Calculated properties

When MgCu2TiS4 in I-4 is calculated with r2SCAN, the bulk elastic modulus is 77 GPa.

When the (11-20) surface of AgBr3 in R-3m (12.5 Å film) is calculated with r2SCAN, the electron affinity (EA) is 5.66 eV.

When the (010) face of LiPoO2Br in P2_1/m (film 4.1 angstroms in thickness) is calculated with PET-MAD-S 1.6 (machine-learned potential), the surface formation energy is 0.38 J/m^2.

When the (10-10) face of Mg3Y3Zn2Al in P-62m (film 19.7 angstroms in thickness) is calculated with r2SCAN, the surface formation energy is 1.32 J/m^2.

When LiMoOsAl in F-43m is calculated with vdW-DF-cx, the N(E) within ~0.2 eV of E_F is 0.129 states/eV per atom.

When the (10-11) face of 2H-silver (film 10.9 angstroms in thickness) is calculated with HSE06, the N(E) within ~0.2 eV of E_F is 0.230 states/eV per atom.

We ran r²SCAN+SOC on a neutral silicon vacancy (V_Si) (site 2 of 6) in SnSi6 in C2/m (Si-rich environment, 42 atoms per supercell) (remark: doubtful: it includes the strain energy of another functional's geometry) and found that its E_f is 3.65 eV.

When In4Sn4Bi3Sb in P-43m is calculated with PBEsol (remark: doubtful), the N(E) within ~0.4 eV of E_F is 0.313 states/eV per atom.